Computed values

With MACE-MPA-0 (machine-learned potential), we obtain for Cu4Hg2PbGeS6Se2 (space group Cm) a transverse sound velocity vt of the polycrystalline aggregate of 1.679 km/s and an elastic-constant Debye temperature TD of 199.3 K.
With PET-OMAD-S (machine-learned potential), we obtain for Li4Si2Se5S (space group Cm) a transverse sound velocity vt of the polycrystalline aggregate of 1.962 km/s and an elastic-constant Debye temperature TD of 233.8 K.
With PET-OMat-S (machine-learned potential), we obtain for CuAg3Cd2Sn2Se8 (space group C2) a transverse sound velocity vt of the polycrystalline aggregate of 1.660 km/s and an elastic-constant Debye temperature TD of 183.1 K.
Calculations on Hf3Ir3Co3AlIn2 (space group Imm2) with SevenNet-0 (machine-learned potential) yield a transverse sound velocity vt of the polycrystalline aggregate of 1.381 km/s and an elastic-constant Debye temperature TD of 185.7 K.